Computed values

[PET-OMAD-S (machine-learned potential)] Ru2WNbTa2 in Cmmm, under uniaxial strain of +1.5% in the [001] direction: volume = 15.9 A^3/atom